Computed values

ferrous orthosilicate (Pnma) by r2SCAN+U -> mean free path at which the normalized cumulative κph reaches 0.5 at 300 K in r²SCAN+U BTE calculations 17.0 nm, Γ_4ph/Γ_total of heat-carrying phonons at 300 K (r2SCAN+U, BTE) 9.7 %, proportion of r2SCAN+U κ_lat remaining with grain-boundary scattering in 50 nm grains at 300 K 72 %
SrCuPO₄F (P2₁2₁2₁) by r2SCAN+U -> mean free path at which the normalized cumulative κph reaches 0.5 at 300 K in r²SCAN+U BTE calculations 6.7 nm, Γ_4ph/Γ_total of heat-carrying phonons at 300 K (r2SCAN+U, BTE) 15.3 %
α-quartz-type iron(III) phosphate (P3₁21) by r2SCAN+U -> mean free path at which the normalized cumulative κph reaches 0.5 at 300 K in r²SCAN+U BTE calculations 13.0 nm, Γ_4ph/Γ_total of heat-carrying phonons at 300 K (r2SCAN+U, BTE) 45.2 %
MoGdO₄Cl (C2/m) by r2SCAN+U -> mean free path at which the normalized cumulative κph reaches 0.5 at 300 K in r²SCAN+U BTE calculations 14.7 nm, Γ_4ph/Γ_total of heat-carrying phonons at 300 K (r2SCAN+U, BTE) 21.9 %
ilmenite-type MnMgO₃ by r2SCAN+U -> mean free path at which the normalized cumulative κph reaches 0.5 at 300 K in r²SCAN+U BTE calculations 59.3 nm, Γ_4ph/Γ_total of heat-carrying phonons at 300 K (r2SCAN+U, BTE) 3.8 %, increase in κL for isotopically pure versus natural material at 300 K in r2SCAN+U 1.4 %
Na2Mn3O7 (P-1) by r2SCAN+U -> mean free path at which the normalized cumulative κph reaches 0.5 at 300 K in r²SCAN+U BTE calculations 51.6 nm, Γ_4ph/Γ_total of heat-carrying phonons at 300 K (r2SCAN+U, BTE) 7.0 %
CrPdSbO₆ (P4₂nm) by r2SCAN+U -> mean free path at which the normalized cumulative κph reaches 0.5 at 300 K in r²SCAN+U BTE calculations 77.1 nm, Γ_4ph/Γ_total of heat-carrying phonons at 300 K (r2SCAN+U, BTE) 12.0 %, increase in κL for isotopically pure versus natural material at 300 K in r2SCAN+U 2.1 %
SrV2O5 (Pmmn) by r2SCAN+U -> mean free path at which the normalized cumulative κph reaches 0.5 at 300 K in r²SCAN+U BTE calculations 29.3 nm, Γ_4ph/Γ_total of heat-carrying phonons at 300 K (r2SCAN+U, BTE) 6.0 %
tetragonal perovskite VPbO₃ by r2SCAN+U -> mean free path at which the normalized cumulative κph reaches 0.5 at 300 K in r²SCAN+U BTE calculations 83.8 nm, Γ_4ph/Γ_total of heat-carrying phonons at 300 K (r2SCAN+U, BTE) 9.0 %
VLiF₃ (R3c) by r2SCAN+U -> mean free path at which the normalized cumulative κph reaches 0.5 at 300 K in r²SCAN+U BTE calculations 11.1 nm, Γ_4ph/Γ_total of heat-carrying phonons at 300 K (r2SCAN+U, BTE) 25.1 %
Sn₂MnO₆ (P4₂/mnm) by r2SCAN+U -> mean free path at which the normalized cumulative κph reaches 0.5 at 300 K in r²SCAN+U BTE calculations 108.8 nm, Γ_4ph/Γ_total of heat-carrying phonons at 300 K (r2SCAN+U, BTE) 3.2 %
MgCrTiP₃O₁₂ (R3c) by r2SCAN+U -> mean free path at which the normalized cumulative κph reaches 0.5 at 300 K in r²SCAN+U BTE calculations 51.0 nm, Γ_4ph/Γ_total of heat-carrying phonons at 300 K (r2SCAN+U, BTE) 12.3 %
V₂La₅O₁₂ (C2) by r2SCAN+U -> mean free path at which the normalized cumulative κph reaches 0.5 at 300 K in r²SCAN+U BTE calculations 17.4 nm, Γ_4ph/Γ_total of heat-carrying phonons at 300 K (r2SCAN+U, BTE) 19.0 %
Fe₂O₅P (C2/c) by r2SCAN+U -> mean free path at which the normalized cumulative κph reaches 0.5 at 300 K in r²SCAN+U BTE calculations 9.7 nm, Γ_4ph/Γ_total of heat-carrying phonons at 300 K (r2SCAN+U, BTE) 15.3 %
CrAlO₃ (C2/c) by r2SCAN+U -> mean free path at which the normalized cumulative κph reaches 0.5 at 300 K in r²SCAN+U BTE calculations 131.2 nm, Γ_4ph/Γ_total of heat-carrying phonons at 300 K (r2SCAN+U, BTE) 2.9 %
iron(III) antimonate (Cmmm) by r2SCAN+U -> mean free path at which the normalized cumulative κph reaches 0.5 at 300 K in r²SCAN+U BTE calculations 58.4 nm, Γ_4ph/Γ_total of heat-carrying phonons at 300 K (r2SCAN+U, BTE) 3.9 %
SrNi₂P₂O₈ (P1̄) by r2SCAN+U -> mean free path at which the normalized cumulative κph reaches 0.5 at 300 K in r²SCAN+U BTE calculations 23.0 nm, Γ_4ph/Γ_total of heat-carrying phonons at 300 K (r2SCAN+U, BTE) 12.3 %
MgV2(AsO4)2F2 (P1) by r2SCAN+U -> mean free path at which the normalized cumulative κph reaches 0.5 at 300 K in r²SCAN+U BTE calculations 5.4 nm, Γ_4ph/Γ_total of heat-carrying phonons at 300 K (r2SCAN+U, BTE) 24.4 %
Hf₂Fe₂Ca₃SiO₁₂ (I4₁/acd) by r2SCAN+U -> mean free path at which the normalized cumulative κph reaches 0.5 at 300 K in r²SCAN+U BTE calculations 45.4 nm, Γ_4ph/Γ_total of heat-carrying phonons at 300 K (r2SCAN+U, BTE) 4.6 %
MoLaO₃ (Pnma) by r2SCAN+U -> mean free path at which the normalized cumulative κph reaches 0.5 at 300 K in r²SCAN+U BTE calculations 44.4 nm, Γ_4ph/Γ_total of heat-carrying phonons at 300 K (r2SCAN+U, BTE) 8.5 %
Pr2CuFeO6 (P21/c) by r2SCAN+U -> mean free path at which the normalized cumulative κph reaches 0.5 at 300 K in r²SCAN+U BTE calculations 46.6 nm, Γ_4ph/Γ_total of heat-carrying phonons at 300 K (r2SCAN+U, BTE) 4.3 %
O3-lithium chromite by r2SCAN+U -> mean free path at which the normalized cumulative κph reaches 0.5 at 300 K in r²SCAN+U BTE calculations 16.9 nm, Γ_4ph/Γ_total of heat-carrying phonons at 300 K (r2SCAN+U, BTE) 21.3 %
BaMn₂O₉P₂ (C2) by r2SCAN+U -> mean free path at which the normalized cumulative κph reaches 0.5 at 300 K in r²SCAN+U BTE calculations 14.4 nm, Γ_4ph/Γ_total of heat-carrying phonons at 300 K (r2SCAN+U, BTE) 13.8 %, proportion of r2SCAN+U κ_lat remaining with grain-boundary scattering in 50 nm grains at 300 K 72.2 %
Ca2CuO3 (Immm) by r2SCAN+U -> mean free path at which the normalized cumulative κph reaches 0.5 at 300 K in r²SCAN+U BTE calculations 17.7 nm, Γ_4ph/Γ_total of heat-carrying phonons at 300 K (r2SCAN+U, BTE) 8.6 %
tetragonal copper(II) chromite (I4₁/amd) by r2SCAN+U -> mean free path at which the normalized cumulative κph reaches 0.5 at 300 K in r²SCAN+U BTE calculations 22.7 nm, Γ_4ph/Γ_total of heat-carrying phonons at 300 K (r2SCAN+U, BTE) 9.5 %, proportion of r2SCAN+U κ_lat remaining with grain-boundary scattering in 50 nm grains at 300 K 58.1 %
Mg2Mn3O8 (P63mc) by r2SCAN+U -> mean free path at which the normalized cumulative κph reaches 0.5 at 300 K in r²SCAN+U BTE calculations 73.6 nm, Γ_4ph/Γ_total of heat-carrying phonons at 300 K (r2SCAN+U, BTE) 2.0 %, increase in κL for isotopically pure versus natural material at 300 K in r2SCAN+U 0.7 %
NiGa2O4 (Imma) by r2SCAN+U -> mean free path at which the normalized cumulative κph reaches 0.5 at 300 K in r²SCAN+U BTE calculations 248.3 nm, Γ_4ph/Γ_total of heat-carrying phonons at 300 K (r2SCAN+U, BTE) 3.0 %, proportion of r2SCAN+U κ_lat remaining with grain-boundary scattering in 50 nm grains at 300 K 27.7 %
perovskite yttrium orthochromite by r2SCAN+U -> mean free path at which the normalized cumulative κph reaches 0.5 at 300 K in r²SCAN+U BTE calculations 64.0 nm, Γ_4ph/Γ_total of heat-carrying phonons at 300 K (r2SCAN+U, BTE) 5.6 %, increase in κL for isotopically pure versus natural material at 300 K in r2SCAN+U 0.3 %
Mn₃Ca₂O₈ (C2/m) by r2SCAN+U -> mean free path at which the normalized cumulative κph reaches 0.5 at 300 K in r²SCAN+U BTE calculations 65.3 nm, Γ_4ph/Γ_total of heat-carrying phonons at 300 K (r2SCAN+U, BTE) 2.6 %
Mn3(BO3)2 (Pnnm) by r2SCAN+U -> mean free path at which the normalized cumulative κph reaches 0.5 at 300 K in r²SCAN+U BTE calculations 19.9 nm, Γ_4ph/Γ_total of heat-carrying phonons at 300 K (r2SCAN+U, BTE) 6.1 %
VMgO₃ (Cmcm) by r2SCAN+U -> mean free path at which the normalized cumulative κph reaches 0.5 at 300 K in r²SCAN+U BTE calculations 58.5 nm, Γ_4ph/Γ_total of heat-carrying phonons at 300 K (r2SCAN+U, BTE) 22.6 %
Mg30FeSnO32 (P4/mmm) by r2SCAN+U -> mean free path at which the normalized cumulative κph reaches 0.5 at 300 K in r²SCAN+U BTE calculations 65.2 nm, Γ_4ph/Γ_total of heat-carrying phonons at 300 K (r2SCAN+U, BTE) 4.6 %